Simulation summary

Q: What does DD-PBE0 give for interstitial As at the Σ5 (001) twist grain boundary in diamond-cubic Si (q = 0, boundary area per solute 1.48 nm²) (remark: not checked against measurements)?
A: The minimum segregation energy over all sites, relative to an interstitial site in bulk Si (negative if bound) is -1.96 eV.